Calculated properties

- α-quartz germanium oxide, S<sub>O</sub> center, charge +1, spin 1/2, about C1 symmetry, nucleus: Ge with 3 O at 1.72 Å and 1 S at 2.26 Å, 2.26 Å from the atom with the most spin, mean of 2 alike: PBEsol on HSE06 geometries (remark: a lower, rearranged state exists) ⁷³Ge NQCC (eQV_zz/h) -41.3 MHz, atomic spin population (Voronoi partitioning) -0.001 electrons